Simulation summary

[r²SCAN+rVV10 with HSE06 band edges] GaAlSb2 [R3m], Sb on Al's site, in the growth that favours it most: defect formation energy at mid-gap = 1.55 eV
[r2SCAN meta-GGA] CeNi2Sb2 [P4/nmm], neutral Ce vacancy, Ce-rich: formation energy E_f = 4.09 eV
[r²SCAN on a learned potential's paths] cubic V₃Si, migration of the vanadium vacancy, path: the easiest that leads in all three directions: migration barrier Em for 3D percolation = 1.72 eV
[r²SCAN+rVV10] VOTe [Pmmn]: cell volume per atom = 17.5 Å³/atom